Computed values

When BiKO2 (R-3m, No. 166) is calculated with rev-vdW-DF2, the hole eff. mass (directional harmonic avg.) is 2.116 m0.
We ran PBEsol on AlO6Sc3 (R3, No. 146) (remark: doubtful) and found that its hole eff. mass (directional harmonic avg.) is 1.290 m0.
We ran LAK on phosgenite-type Br2CO3Pb2 (at 7.5 GPa) and found that its hole eff. mass (directional harmonic avg.) is 0.702 m0.
When Al5InP6 (Cm, No. 8) is calculated with LDA, the hole eff. mass (directional harmonic avg.) is 0.317 m0.
We ran vdW-DF on AlNbO4 (P-4m2) (at 10 GPa) (remark: doubtful) and found that its hole eff. mass (directional harmonic avg.) is 1.109 m0.
We ran LDA on GaIn2N4Y (Pm, No. 6) and found that its hole eff. mass (directional harmonic avg.) is 1.986 m0.
We ran GLLB-SC on AlBiO3 (R3m, No. 160) (-3% biaxial strain in the (0001) plane) and found that its hole eff. mass (directional harmonic avg.) is 1.158 m0.
We ran PBE on Al5As2P3 (R3m, No. 160) and found that its hole eff. mass (directional harmonic avg.) is 0.346 m0.
We ran PBEsol on anti-CdCl2-type caesium oxide (-1.2% biaxial strain in the (0001) plane) and found that its hole eff. mass (directional harmonic avg.) is 2.293 m0, its E_strain is 0.987 meV atom⁻¹ and its ⟨σ∥⟩ (tension positive) is -0.356 GPa.
When Fe2P-type barium chloride is calculated with PBEsol, the hole eff. mass (directional harmonic avg.) is 1.086 m0.
We ran rev-vdW-DF2 on HgPbSe2 (Cm, No. 8) (remark: doubtful) and found that its hole eff. mass (directional harmonic avg.) is 0.533 m0.
When CaHf2O6Sn (Amm2, No. 38) is calculated with mBJ, the hole eff. mass (directional harmonic avg.) is 0.896 m0.
When Al2InN3 (Cc, No. 9) is calculated with PBE, the hole eff. mass (directional harmonic avg.) is 0.727 m0.
When Sr2ZrTiO6 (Pmm2) is calculated with rSCAN (remark: doubtful), the hole eff. mass (directional harmonic avg.) is 1.465 m0.
We ran PBEsol on KMgScH6 (P-6m2) and found that its hole eff. mass (directional harmonic avg.) is 0.500 m0.
We ran PBEsol on cubic BaTiO3 (Pm-3m) (+1% uniaxial strain along [110], other dimensions held) (remark: doubtful) and found that its hole eff. mass (directional harmonic avg.) is 1.128 m0.
When MoSeTe (R3m, No. 160) is calculated with LDA, the hole eff. mass (directional harmonic avg.) is 1.058 m0.
When AlAs8Ga4In3 (Pm, No. 6) (on the lattice of In3Ga4AlP8) is calculated with PBE, the hole eff. mass (directional harmonic avg.) is 0.106 m0.
We ran revTPSS on BrI2PbRb (Pmmm, No. 47) (at 1.5 GPa) and found that its hole eff. mass (directional harmonic avg.) is 0.369 m0.
When BeCd4Se2Te4Zn (P3m1, No. 156) is calculated with PBE, the hole eff. mass (directional harmonic avg.) is 0.243 m0.
We ran PBE on lanthanum lutetium oxide (P3m1, No. 156) and found that its hole eff. mass (directional harmonic avg.) is 1.154 m0.
We ran PBEsol on GeHf3O8 (Pmm2, No. 25) (at 6 GPa) (remark: doubtful) and found that its hole eff. mass (directional harmonic avg.) is 1.633 m0.
We ran r2SCAN+rVV10 on BaO (P4/nmm) (remark: doubtful) and found that its hole eff. mass (directional harmonic avg.) is 1.681 m0.
We ran PBEsol on 15R-SiC (R3m) and found that its hole eff. mass (directional harmonic avg.) is 0.616 m0. Measurements on SiC (4H, P63mc) find a hole mass of 1 m_e (density-of-states).
When cubic perovskite strontium hafnate (at 6 GPa) is calculated with PBE (remark: doubtful), the hole eff. mass (directional harmonic avg.) is 1.226 m0.
We ran PBEsol on Hf2KLaO6 (Amm2, No. 38) and found that its hole eff. mass (directional harmonic avg.) is 1.375 m0.
We ran LDA on Cu2O2Pb (C2/c, No. 15) (remark: doubtful) and found that its hole eff. mass (directional harmonic avg.) is 1.334 m0.
When K3NaO8Te2 (P-3m1, No. 164) is calculated with PBEsol (remark: doubtful), the hole eff. mass (directional harmonic avg.) is 2.968 m0.
We ran r2SCAN on MgTeO (R3) and found that its hole eff. mass (directional harmonic avg.) is 0.626 m0.
When AlGa3In2N6 (P3m1, No. 156) is calculated with PBEsol (remark: doubtful), the hole eff. mass (directional harmonic avg.) is 0.667 m0.
We ran PBE on zinc tungstate (P2/c, No. 13) (-2% biaxial strain in the (100) plane) (remark: doubtful) and found that its hole eff. mass (directional harmonic avg.) is 2.019 m0.
We ran PBEsol+D3 on ILiO4 (I4_1/a, No. 88) (remark: doubtful) and found that its hole eff. mass (directional harmonic avg.) is 4.572 m0.